Computed values

CaAgSb (space group P63mc) by hybrid DFT (HSE06) → calculated E_gap 0.56 eV
MgNb₂O₁₅Pb₅Ti₂ (space group Cm) by DFT (r2SCAN) → calculated E_gap 2.53 eV
AgAu2GeTe4 (space group I-42m) by r²SCAN+rVV10 → calculated E_gap 0.00 eV
BeBr₄Li₂ (space group I-42m) by hybrid DFT (HSE06) → calculated E_gap 6.25 eV
C₁₀H₁₈N₈O₁₄U (space group P-1) by hybrid DFT (HSE06) → calculated E_gap 3.65 eV
NaPdBr4 (space group P21/c) by r²SCAN+rVV10 → calculated E_gap 0.64 eV
Bi4(Te2O10)(IO3)2Cl2 (space group Cc) by hybrid DFT (HSE06) → calculated E_gap 4.34 eV
SbTe2 (space group Cmce) by hybrid DFT (HSE06) → calculated E_gap 0.00 eV
O₂Rb₂Se₂U (space group C2/m) by hybrid DFT (HSE06) → calculated E_gap 2.29 eV
MoO₂Te (space group P-1) by hybrid DFT (HSE06) → calculated E_gap 0.00 eV
O₃Pm₂ (space group P-3m1) by hybrid DFT (HSE06) (remark: 4f levels left out) → calculated E_gap 5.34 eV
C₆H₆CuIN₂O (space group P2₁/c) by hybrid DFT (HSE06) → calculated E_gap 2.40 eV
CuO₈TmW₂ (space group P2/c) by hybrid DFT (HSE06) (remark: 4f levels left out) → calculated E_gap 2.06 eV
Ag₂BaS₂SiTe₂ (space group Fmm2) by hybrid DFT (HSE06) → calculated E_gap 1.73 eV
MgMn2O4 (space group Imma) by hybrid DFT (HSE06) → calculated E_gap 1.56 eV
B₄HoOs (space group Pbam) by DFT (r2SCAN) (remark: 4f levels left out) → calculated E_gap 0.00 eV
C₇H₉FO₂ (space group C2/c) by r²SCAN+rVV10 → calculated E_gap 2.80 eV
CeLi₂O₂PrTe₂ (space group P4mm) by DFT (r2SCAN) (remark: 4f levels left out) → calculated E_gap 0.90 eV
C₁₀H₁₃BrN₂O₄ (space group P2₁) by hybrid DFT (HSE06) → calculated E_gap 3.12 eV
Ag25Bi3O18 (space group P-3) by hybrid DFT (HSE06) → calculated E_gap 1.10 eV
Ge₂LaZn₂ (space group I4/mmm) by DFT (r2SCAN) → calculated E_gap 0.00 eV
C₇H₆BNO₂ (space group Fdd2) by hybrid DFT (HSE06) → calculated E_gap 4.50 eV
Cr(SO4)2Br (space group C2/m) by hybrid DFT (HSE06) → calculated E_gap 0.13 eV
Ca8Pd3Au2 (space group Cmmm) by DFT (r2SCAN) → calculated E_gap 0.00 eV
CeLi₂Rb₂Se₄ (space group C2/m) by hybrid DFT (HSE06) → calculated E_gap 1.83 eV
BiIn₄Mg₃ (space group C2/m) by DFT (r2SCAN) → calculated E_gap 0.00 eV
Y3Mg3CuZn2 (space group P-62m) by DFT (r2SCAN) → calculated E_gap 0.00 eV
Br₄LiTi (space group P2/m) by hybrid DFT (HSE06) → calculated E_gap 2.80 eV
BBrCl₄La₄ (space group C2/m) by hybrid DFT (HSE06) → calculated E_gap 0.00 eV
O₉P₃Y (space group C222₁) by hybrid DFT (HSE06) → calculated E_gap 7.61 eV
H₈Li₆Ru (space group Fm-3m) by hybrid DFT (HSE06) → calculated E_gap 2.61 eV
CaV2B6 (space group Immm) by DFT (r2SCAN) → calculated E_gap 0.00 eV